1. Sn3As2Se6 [P-3], neutral As-on-Sn antisite (8-fold site), 33-atom cell: DFT-r2SCAN mean outward relaxation of the nearest neighbours around the defect -0.144 Å, maximum host-atom displacement Δr_max 0.225 Å
2. Pt₇Cu [Fm-3m], aluminum substitutional on copper (Al(Cu)), 1/4 substitution: DFT-HSE06 density of electronic states g(E) within roughly 0.4 eV on either side of the Fermi level 0.827 states/eV per atom
3. In4BiTe2 [I41/amd], Sn substituting for Bi, 1 in 4: DFT-r2SCAN lattice constant a 9.753 Å, c lattice constant 9.613 Å, doped-site bond distance d_avg, averaged over the 8 nearest neighbours 3.191 Å, per-atom volume change ΔV/V_0 -0.954 %
4. Fe₅PtPd₃Ni [P4mm]: DFT-r2SCAN theoretical energy band gap 0.00 eV
5. Ba6MoW3O18 [R3]: DFT-HSE06 ρ 6.979 g cm⁻³, average nearest-neighbour interatomic distance 2.074 Å, lattice constant a 10.15 Å, c lattice constant 14.07 Å, average bond length from W to its 3 closest atoms 1.811 Å, average bond length from Mo to its 3 closest atoms 1.779 Å
6. (100) Pb₃S₂Se surface [Immm], d_slab = 6.3 Å: optPBE-vdW workfunction 4.52 eV
7. CaPd₄In₂, (100) thin film, about 12 Å thick, orientation given in the ordered crystal's axes, with barium in place of the outermost calcium: DFT-PBEsol density of electronic states g(E) within roughly 0.2 eV on either side of the Fermi level 0.399 states/eV per atom
8. HfTe3 [P21/m], Sn substituting for Hf, 25% Sn: DFT-r2SCAN density of electronic states g(E) within roughly 0.4 eV on either side of the Fermi level 0.440 states/eV per atom
9. Ti₂NbCN₂ [I4mm], neutral titanium vacancy (V(Ti)) (next to 1 C and 5 N), pure-element reservoirs, 54-atom supercell: DFT-r2SCAN defect formation enthalpy ΔH_f 3.80 eV
10. WRhPtNi [I-4m2], neutral nickel vacancy (V(Ni)), pure-element reservoirs, 32-atom supercell: DFT-r2SCAN defect formation enthalpy ΔH_f 1.36 eV
11. Y₄AgSeS₂ [P2/m], neutral antisite selenium on the sulfur sublattice (Se(S)) (site 1 of 2), pure-element reservoirs, 32-atom supercell: DFT-HSE06 (remark: doubtful: it includes the strain energy of another functional's geometry) defect formation enthalpy ΔH_f 0.41 eV
12. In4GaP4Sb [Imm2], (100) surface, 6.3 Å film: DFT-PBEsol surface energy γ 0.66 J m-2
13. Mg2Y2Ag3Au [I4mm]: DFT-r2SCAN ρ 7.415 g cm⁻³, average nearest-neighbour interatomic distance 2.934 Å, lattice constant a 4.900 Å, c lattice constant 13.94 Å, average bond length from Au to its 14 closest atoms 3.201 Å, average bond length from Ag to its 14 closest atoms 3.210 Å
14. ScGe₂TaO₈ [I-4], neutral antisite tantalum on the germanium sublattice (Ta(Ge)) (site 1 of 2), 24-atom supercell: DFT-HSE06 mean outward relaxation of the nearest neighbours around the defect 0.096 Å, maximum host-atom displacement Δr_max 0.199 Å
15. Sc₂SbAsO₈ [P-1]: M06-HF strong-absorption onset (α = 10 μm⁻¹) 12.81 eV, R at 589 nm 5.790 %, real part of the complex refractive index at 589 nm 1.634, extinction coefficient at 589 nm 0.000, real part of the complex refractive index at 193 nm 1.694, extinction coefficient at 193 nm 0.000
16. Hf₄Ta₄GaSi₃ [P2]: PET-OMat-S (machine-learned potential) speed of sound (shear waves, polycrystal) 2.754 km s⁻¹, Debye temperature (elastic) 350.6 K